DFT results

At the transition-state theory on optB88-vdW//r2SCAN+rVV10 level, tetrakis(dimethylamido)hafnium adsorbed on a full inhibitor layer of bis(dimethylamino)dimethylsilane (bound by SiMe2(NMe2)2 + H* → SiC4H12N* + C2H7N; 0.7 per nm²) on methylated a-SiO2 (SiOCH model) with 2.8 Si-CH3 and 1.4 OH per nm² (1.45 nm² periodic slab, gas held at 10 Pa) (remark: not checked against measurements; one patch of a glass that a learned potential made; the slab may have a lower form; with estimated vibrations) shows a lg θeq for molecular adsorption at 250 °C, with no reactions considered of -5.2.